1. NbAg₂AsO₆ (R32, rhombohedral): RPBE (remark: doubtful: it includes the strain energy of another functional's geometry) ΔE_mix vs. R3̄c AgAsO₃ and R3̄c AgNbO₃ 18.30 meV atom⁻¹